Computed values

At the vdW-DF-cx level, SrLiIn₂Sn [#107] (remark: doubtful: it includes the strain energy of another functional's geometry) shows a formation energy per atom of -0.44 eV per atom.
At the r2SCAN meta-GGA level, LaZrScSi [#12] (SL with (m, n) = (2, 2)) shows a mass per unit volume of 5.021 g/cm^3, a mean NN distance of 2.960 Å, a length of lattice vector a of 20.99 Å, a length of lattice vector b of 4.359 Å, a c lattice constant of 8.767 Å and an interaxial angle β in the conventional cell of 90.04 °.